Calculated properties

orthorhombic Ta3W2Ni in Cmmm, No. 65 by MACE-MPA-0 (machine-learned potential) → isotropic shear modulus μ (Hill approximation) 84.14 GPa, Young's modulus E in the Hill approximation 226.2 GPa, ν (Hill average) 0.344, aggregate compressional wave velocity VP 4.644 km/s, transverse sound velocity vt of the polycrystalline aggregate 2.264 km/s, Debye characteristic temperature from elastic data 298.4 K
tetragonal MgAu5Zn2 in I4/mmm, No. 139 by PET-MAD-S 1.6 (machine-learned potential) → isotropic shear modulus μ (Hill approximation) 21.07 GPa, Young's modulus E in the Hill approximation 59.36 GPa, C11 141.5 GPa, C12 83.79 GPa, C13 99.73 GPa, C33 125.2 GPa
monoclinic Co2Ni in C2/m, No. 12 by EAM (force field) → isotropic shear modulus μ (Hill approximation) 69.19 GPa, Young's modulus E in the Hill approximation 183.8 GPa, ν (Hill average) 0.329, aggregate compressional wave velocity VP 5.540 km/s, transverse sound velocity vt of the polycrystalline aggregate 2.800 km/s, Debye characteristic temperature from elastic data 419.3 K
tetragonal thallium indium telluride in I4/mcm, No. 140 by r2SCAN → isotropic shear modulus μ (Hill approximation) 13.07 GPa, Young's modulus E in the Hill approximation 32.99 GPa, C11 34.44 GPa, C12 15.71 GPa, C13 13.00 GPa
tetragonal CaAgGa3 in I-4m2, No. 119 by PET-MAD-S 1.6 (machine-learned potential) → isotropic shear modulus μ (Hill approximation) 32.75 GPa, Young's modulus E in the Hill approximation 83.82 GPa, C11 101.3 GPa, C12 35.15 GPa, C13 45.24 GPa, C33 121.1 GPa
orthorhombic ordered GaSb0.5P0.5 in Pmc21, No. 26 by r2SCAN → isotropic shear modulus μ (Hill approximation) 43.48 GPa, Young's modulus E in the Hill approximation 107.3 GPa, ν (Hill average) 0.234, HV (empirical estimate) 6.565 GPa, aggregate compressional wave velocity VP 5.001 km/s
trigonal PtNi3Ge2 in P3m1, No. 156 by PET-OMat-S (machine-learned potential) → isotropic shear modulus μ (Hill approximation) 32.03 GPa, Young's modulus E in the Hill approximation 90.04 GPa, C11 243.1 GPa, C12 187.3 GPa, C13 121.5 GPa, C33 163.2 GPa
tetragonal Nb3C2 in P4/mbm, No. 127 by PET-MAD-S 1.6 (machine-learned potential) → isotropic shear modulus μ (Hill approximation) 88.56 GPa, Young's modulus E in the Hill approximation 235.3 GPa, C11 343.7 GPa, C12 239.3 GPa, C13 142.3 GPa, C33 338.1 GPa